r2SCAN ΔSCF on r2SCAN+rVV10 geometries predicts that an N atom (in C6H16NSi; bonded to 2 C and Si) of reacted SiH3(NiPr2) (split into C6H16NSi (on Cu) and H (on Cu)) on bare Cu(100) surface (at a coverage of 0.99/nm²) (remark: not checked against measurements; other products may be lower) has a vacuum-referenced N 1s BE shift (adsorbate-free substrate's work function added) from the gas-phase SiH₃(NiPr₂) value for N with bonds to 2 C and Si of -1.12 eV, an initial-state part of the N 1s shift (relative to N bonded to 2 C and Si in gaseous SiH3(NiPr2), after adding the adsorbate-free surface's work function) of 1.07 eV and a final-state (screening) part of the N 1s shift (relative to N bonded to 2 C and Si in gaseous SiH3(NiPr2), after adding the adsorbate-free surface's work function) of -2.19 eV. HSE06 ΔSCF on r2SCAN+rVV10 geometries gives an N atom (bonded to 2 C and Si) of intact adsorbed SiMe2(NMe2)2 on clean InP(110) (at a coverage of 0.68/nm²) (remark: not checked against measurements) a N 1s core-electron binding energy shift (ΔCEBE) from N with 2 C and one Si as bonded neighbors in an isolated Me2Si(NMe2)2 molecule of 0.04 eV. r2SCAN ΔSCF on r2SCAN+rVV10 geometries predicts that an N atom (bonded to 2 C and Ta; one of 2 alike) of intact adsorbed Ta(NMe2)5 on bare Ru(0001) surface (at a coverage of 0.99/nm²) (remark: not checked against measurements; at best metastable, as a reacted form is lower; the hole is probably overscreened in this small cell; a charge-transfer final state, so the main line may lie higher) has a core-level N 1s binding-energy shift (relative to N bonded to 2 C and Ta in gaseous Ta(NMe2)5, a mean over 5 such atoms, after adding the adsorbate-free surface's work function) of -0.05 eV and a final-state (screening) part of the N 1s shift (relative to N bonded to 2 C and Ta in gaseous Ta(NMe2)5, a mean over 5 such atoms, after adding the adsorbate-free surface's work function) of -1.76 eV. PBEsol ΔSCF on r2SCAN+rVV10 geometries gives an N atom (in C10H24N3W; bonded to 2 C and W) of reacted W(NtBu)2(NMe2)2 (split into C10H24N3W (on Mo) and C2H6N (on Mo)) on bare Mo(110) surface (at a coverage of 0.65/nm²) (remark: not checked against measurements; other products may be lower) a core-level N 1s binding-energy shift (relative to N bonded to 2 C and W in gaseous W(NtBu)2(NMe2)2, after adding the adsorbate-free surface's work function) of -0.13 eV. HSE06 ΔSCF gives an N atom (bonded to 3 Si at 1.70 to 1.82 Å; 2.8 Å from the defect's centre; 1.6 Å into the amorphous Si3N4 from the interface) at an N dangling bond (backed by two Si) with Se in place of the N (charge +1; spin moment 1 μB; 4.2 Å into the amorphous Si3N4 from the interface) in a stack of SiO₂/Si₃N₄ stack (remark: atoms' shifts narrowly missed their lab check; one small model of the interface; the mean of any spin-split line) a N 1s binding energy shift relative to the average inside the defect-free amorphous Si₃N₄ of 0.45 eV. HSE06 ΔSCF on r2SCAN+rVV10 geometries predicts that an N atom (bonded to 2 C and Ta; one of 3 alike) of intact adsorbed Ta(NtBu)(NEt2)3 on amorphous Al2O3 with 7.2 OH per nm² (coverage 0.45 per nm²) (remark: not checked against measurements; one small patch, and a learned potential made the glass; the surface is metastable, as it has a lower form; at best metastable, as a reacted form is lower) has a core-level N 1s binding-energy shift relative to N bonded to 2 C and Ta in gaseous Ta(NtBu)(NEt2)3 of -0.65 eV. PBEsol ΔSCF on r2SCAN+rVV10 geometries predicts that an N atom (in C6H20N4Ta; bonded to 2 C and Ta; one of 2 alike) of the adsorbed product of the step O-Ta(NMe2)4* + NH3 → O-Ta(NH2)(NMe2)3* + HNMe2 (earlier: Ta(NMe2)5 binds at O-H and loses NMe2 as HNMe2) on SiO₂(101) (α-cristobalite, single SiOH: 4.9 nm⁻²) (at a coverage of 0.61/nm²) (remark: not checked against measurements; the product may have lower forms) has a ΔBE(N 1s) referenced to N with 2 C neighbors and one Ta neighbor in gaseous Ta(NMe2)5, 5-atom average of 0.80 eV. HSE06 ΔSCF on r2SCAN+rVV10 geometries predicts that an N atom (in C12H29N3Ta; bonded to 2 C and Ta, and to Zr of the surface) of the adsorbed product of the step O-H* + Ta(NtBu)(NEt2)3 → O-Ta(NtBu)(NEt2)2* + HNEt2 on hydroxylated monoclinic ZrO₂(001) surface (7.5 bridging OH/nm²) (at a coverage of 0.93/nm²) (remark: not checked against measurements; the product may have lower forms) has a core-level N 1s binding-energy shift relative to N bonded to 2 C and Ta in gaseous Ta(NtBu)(NEt2)3 of -0.25 eV.